When monoclinic FeK2F6 (C2/m) is calculated with DFT-r2SCAN, the crystallographic density Dx is 3.27 g/cc, the energy above the convex hull of competing phases is -28 meV atom⁻¹ and the cohesive energy is 4.01 eV per atom.